DFT results

SOGGA11-X predicts that YAgO2 (space group P63/mmc, hexagonal) (at 12 GPa) has a theoretical bandgap of 6.13 eV. DFT-r2SCAN gives Ba2LaAgF8 (space group I4/mmm) a theoretical bandgap of 4.01 eV. DFT (LDA) gives LiYS2 (space group R3m, rhombohedral) a theoretical bandgap of 1.87 eV. M08-SO gives Al2BP2As (space group I-4m2) (+2% uniaxial strain along [100], other dimensions held) a theoretical bandgap of 3.55 eV.